DFT results

Compound & Case & Method & Remark & Result \\
\hline
bare anatase TiO2(101) & surface O atom (bonded to 2 Ti, and to Hf of the adsorbate; level with the adsorbate-free surface's top heavy atom; one of 2 alike) beside the adsorbed product of the step HfCl3* → HfCl2* + Cl* (earlier: HfCl4 dissociates at its bond to Cl), coverage 0.86 per nm² & r²SCAN+rVV10 & the product may have lower forms & shortest O–Ti bond length 1.91 Å; longest O–Ti bond 2.05 Å; O–Hf bond length to the adsorbate 2.03 Å \\
amorphous SiO$_2$ with an OH coverage of 4.1 nm⁻² & etch step (*O)Si(OH)3 + H2O(g) → *OH + Si(OH)4(g) (H2O breaking the last Si-O back bond; once the site has reacted with 1 H2O), one Si at the site coordinated before the step to O at 1.61, 1.62, 1.63 and 1.64 Å, 1.45 nm² simulation cell & transition-state theory on ωB97M-V//r²SCAN+rVV10 & r2SCAN+rVV10 missed its lab check on barriers; a higher saddle may lie on the way; one patch of a glass that a learned potential made; one site of one small amorphous model; the surface is metastable, as it has a lower form & log10 of the pseudo-first-order rate constant in s⁻¹ per free site, from the gas at 1 Torr and 25 °C -14.0; log10 of the pseudo-first-order rate constant in s⁻¹ per free site, from the gas at 1 Torr and 250 °C -7.2; log10 of the pseudo-first-order rate constant in s⁻¹ per free site, from the gas at 1 Torr and 600 °C -3.5; log10 k (k in s⁻¹) at 25 °C, starting from the adsorbed state -13.8; log10 k (k in s⁻¹) at 250 °C, starting from the adsorbed state -2.5; log10 k (k in s⁻¹) at 600 °C, starting from the adsorbed state 3.5 \\